Computed values

Task: estimate the DFT (r2SCAN) result for a neutral Ni antisite on the Rh site (site 2 of 3) in Rh3NiAl6 (P3m1, No. 156) (30-atom cell, from the pure elements).
Answer: formation energy 0.6 eV

Q: What does DFT (PBEsol) give for TiCu3AgAl (Amm2, No. 38)?
A: The DOS near EF (about ±0.4 eV) is 0.341 states/eV per atom and the formation energy referenced to the Cmmm phases of TiCu4Al and TiAg4Al is 38.43 meV per atom.

Q: What does hybrid DFT (HSE06) give for ilmenite-type nickel titanium oxide (remark: not the ground state)?
A: The calculated largest eigenvalue gap in the neighborhood of the Fermi level is 3.939 eV, the calculated energy of the lowest unoccupied state relative to the highest occupied state is 3.939 eV and the maximum spin magnetic moment on a single atom is 1.713 μ_B.
Measurements on NiTiO3 (R-3) find an ordered moment of 2.3 μB (for Ni, neutron diffraction).

Q: What does hybrid DFT (HSE06) give for the (100) facet of aluminium sulphide (Al2S3) (C2/m, No. 12) (14.9 Å film)?
A: The calculated minimum vertical band gap is 2.789 eV.
In experiments on bulk Al2S3 (α, P61), the band gap is 4.1 eV (300 K).